DFT results

Crystal; Space group; Method; Result
In₂AlGaSe₄; Cm; HSE06; average distance from Se to its 2 nearest neighbors 2.414 angstrom
V2Zn5Pt; C222; PET-OMat-S (machine-learned potential); V/N 14.5 Å³ per atom
Ba₂AuN; R3̄m; EV93; calculated direct band gap 0.986 eV
Al₅N₂PAs₂; R3m; N12; ΔHf -0.34 eV atom⁻¹